DFT results

sigma-5 (310)[001] symmetric tilt grain boundary in fcc Cu with Ge impurity, area per solute atom of 0.81 nm² by r2SCAN (remark: this method missed its lab check) => segregation energy from a substitutional site in bulk Cu (negative if bound) (most stable site) -0.39 eV